r2SCAN gives Hg₂CdZnS₄ (No. 121) (remark: signs depend on the cell's orientation) a frequency-doubling coefficient d14 of -48.6 pm/V.